formula  symmetry  experimental value  method  formation energy per atom [eV/atom]
calcium zinc oxysulfide  #186  -  SevenNet-0 (machine-learned potential)  -1.89
iron hemiboride  #140  formation enthalpy -17 kcal/mol (298 K)  PBEsol  -0.37